DFT results

With revTPSS, we obtain for tetragonal Rh$_{4}$IrAl$_{5}$ in P4/mmm, #123 a density of states within about 0.2 eV of the Fermi energy of 0.237 states/eV per atom.
With DFT-HSE06, we obtain for tetragonal BeSeO$_{4}$ (beryllium selenate) in I-4, #82 a theoretical bandgap energy of 6.6 eV.
With DFT-HSE06, we obtain for rhombohedral LaScS$_{2}$ in R-3m, #166 a ΔE$_{f}$ of -2.2 eV atom⁻¹.
With DFT-PBEsol, we obtain for Al2Si2O7 in C2/m a theoretical bandgap energy of 5.3 eV.
With MS1, we obtain for NbPd4 in I4/m a density of states within about 0.2 eV of the Fermi energy of 0.777 states/eV per atom.
Calculations on Cu5Si in P-62m (-2% uniaxial strain along [11-20]) with DFT-r2SCAN yield a volume of 11 A^3/atom.
Calculations on tetragonal NaZn$_{2}$AlTe$_{4}$ in I-42m, #121 with DFT-r2SCAN yield a ΔE$_{f}$ of -0.7 eV atom⁻¹.
With DFT-PBEsol, we obtain for tetragonal CuCdSn$_{2}$Sb$_{4}$ in I-4, #82 a density of states within about 0.2 eV of the Fermi energy of 0.377 states/eV per atom.
Calculations on BiSnSbTe4 in R3m with optPBE-vdW yield a ΔE$_{f}$ of -0.2 eV atom⁻¹.
With DFT-PBEsol, we obtain for orthorhombic tungsten diphosphide (+1% (001) biaxial strain) a wavenumber of the lowest-lying optical phonon at the Brillouin zone centre (negative if imaginary) of 160.1 cm^-1.
With PET-OMat-S (machine-learned potential), we obtain for orthorhombic FeNi$_{4}$ in Immm, #71 (+3% (100) biaxial strain) a volume of 11 A^3/atom.
Calculations on tetragonal Sc$_{4}$IrAu in P4/mmm, #123 with PET-OMat-S (machine-learned potential) yield a Voigt–Reuss–Hill shear modulus of 33.34 GPa, a Hill Young's modulus E$_{H}$ of 87.73 GPa, an elastic stiffness constant C$_{11}$ of 132.4 GPa, an elastic stiffness constant C$_{12}$ of 59.72 GPa, an elastic stiffness constant C$_{13}$ of 67.68 GPa and an elastic stiffness constant C$_{33}$ of 80.93 GPa.
Calculations on trigonal NaFeO$_{6}$Br in P312, #149 (in the NaFeO$_{6}$I lattice) with PBEsol+SOC yield a magnetic moment of 0.2 μB per atom.
With DFT-r2SCAN, we obtain for tetragonal Zr$_{8}$In in I4/mmm, #139 a density of states within about 0.2 eV of the Fermi energy of 1.037 states/eV per atom.
Calculations on Ta7NbPt2 in Amm2 with DFT-PBEsol yield a volume of 17 A^3/atom.
Calculations on rhombohedral Sc$_{2}$AsS in R-3m, #166 with TM yield a ΔE$_{f}$ of -1.7 eV atom⁻¹.
With DFT-r2SCAN, we obtain for tetragonal SrIr$_{2}$Ge$_{2}$ in I4/mmm, #139 a (ρλ)_c of 16.04 10⁻¹⁶ Ω m².
Calculations on GaAsSSe3 in P1 with PBE0 yield a volume of 28 A^3/atom.
With DFT-PBEsol, we obtain for rhombohedral Sr$_{2}$Rh$_{3}$Sn in R-3m, #166 (remark: without LO-TO splitting) a highest Γ-point phonon frequency of 237 cm^-1.
With HSE06+BSE, we obtain for tetragonal ordered Hf$_{0.5}$Zr$_{0.5}$O$_{2}$ in I-4m2, #119 (at 10 GPa) a lowest direct exciton binding energy of 0.572 eV, an energy of the first bright exciton of 5.209 eV and a RI at 589 nm (incl. excitons) of 2.140.
Calculations on monoclinic W$_{2}$GaC in Cm, #8 with DFT-r2SCAN yield a volumetric mass density of 14.22 g/cc, an average distance from each atom to its closest neighbor of 2.274 Å and an average distance between Ga and its 12 nearest neighbours of 2.876 Å.
Calculations on PtAg3 in Pm-3m (at 8 GPa) with EAM (force field) (remark: without LO-TO splitting) yield a highest Γ-point phonon frequency of 213 cm^-1.
Calculations on Sc3As2 in R-3m with DFT-r2SCAN yield a length of lattice vector a of 3.813 Å, a length of lattice vector c of 27.20 Å, a volumetric mass density of 4.143 g/cc and an average distance from each atom to its closest neighbor of 2.669 Å.
Calculations on Pb3As4 in P-43m with TPSS yield a density of states within about 0.2 eV of the Fermi energy of 0.187 states/eV per atom.